Computed values

| crystal | symmetry | functional | result |
|---|---|---|---|
| Sn2PbSi5 | P-42m | HSE06 hybrid DFT | elastic constant C33 112.0 GPa; elastic constant C44 55.61 GPa; Poisson's ratio (Hill average) 0.228; longitudinal speed of sound in a polycrystal 5.198 km/s; transverse speed of sound in a polycrystal 3.084 km/s; elastic Debye temperature 344.9 K |
| L10 GaTi | - | DFT-LDA | volume 14.7 Å³/atom |